HSE06 run on L12 UPb3, neutral Pb on the U site, 32-atom supercell (remark: not the ground state) finished: average DOS within approximately ±0.4 eV of the Fermi level = 0.483 states/eV per atom, electron spin polarization in an energy window around EF = 2.91 %, total spin magnetic moment of the cell = 20.14 Bohr magnetons, max. atomic spin moment ms = 2.811 Bohr magnetons
r2SCAN run on YAlSn2 (P4/mmm, tetragonal), neutral Al on the Sn site, 32-atom supercell finished: average DOS within approximately ±0.4 eV of the Fermi level = 0.447 states/eV per atom
PBEsol run on Ge2SiC (Pm, monoclinic), In-on-Si substitution (next to 3 C), 1 in every 6 substituted (remark: doubtful: the average over energy may be far from the value at the Fermi level itself, and can even change the other way) finished: average DOS within approximately ±0.4 eV of the Fermi level = 0.094 states/eV per atom
PBEsol run on infinite-layer CaCuO2, W-on-Ca substitution, 1 in every 8 substituted finished: average DOS within approximately ±0.4 eV of the Fermi level = 0.302 states/eV per atom
HSE06 run on Ti6RhCu (Fmmm), Ni substituting for Cu, 1 in 4 finished: average DOS within approximately ±0.4 eV of the Fermi level = 0.696 states/eV per atom
mBEEF run on kagome metal KV3Sb5, neutral Sb vacancy (3-fold site), 27-atom supercell finished: average DOS within approximately ±0.4 eV of the Fermi level = 0.408 states/eV per atom
HSE06 run on TaWCr2 (P4/mmm, tetragonal) finished: average DOS within approximately ±0.4 eV of the Fermi level = 0.506 states/eV per atom, isotropic shear modulus μ (Hill approximation) = 105.9 GPa, VRH Young's modulus = 281.5 GPa, c11 = 408.7 GPa, c12 = 258.1 GPa, c13 = 154.6 GPa
r2SCAN+D3(BJ) run on TaNbMo2S8 (Pmm2, orthorhombic), neutral Ta on the Mo site (site 2 of 2), 24-atom supercell finished: average DOS within approximately ±0.4 eV of the Fermi level = 0.451 states/eV per atom
HSE06 run on PuAl3 (Pm-3m, cubic) (remark: not the ground state) finished: average DOS within approximately ±0.4 eV of the Fermi level = 0.805 states/eV per atom, electron spin polarization in an energy window around EF = 61.10 %, max. atomic spin moment ms = 4.807 Bohr magnetons
r2SCAN-L run on CrPd4Au4 (I4/mmm, tetragonal) (remark: not the ground state) finished: average DOS within approximately ±0.4 eV of the Fermi level = 0.710 states/eV per atom, electron spin polarization in an energy window around EF = 38.65 %, max. atomic spin moment ms = 3.406 Bohr magnetons
HSE06 run on V6RhCo (Pm-3, cubic) finished: average DOS within approximately ±0.4 eV of the Fermi level = 0.548 states/eV per atom
HISS run on HfNbTi2O8 (Cmmm) finished: average DOS within approximately ±0.4 eV of the Fermi level = 0.091 states/eV per atom, electron spin polarization in an energy window around EF = 99.94 %, max. atomic spin moment ms = 0.389 Bohr magnetons